DFT results

PBEsol gives ZnCd3SSe2Te [Cm] (+3% uniaxial strain along [010]) a total energy per atom referenced to zero strain of 3.521 meV/atom and a uniaxial stress (tension positive) of 1.385 GPa. optB88-vdW predicts that pyrite-type MgO$_2$ (-4.5% biaxial strain in the (001) plane, other dimensions held) has a total energy per atom referenced to zero strain of 47.78 meV/atom and a mean in-plane normal stress in the tension-positive convention of -19.09 GPa.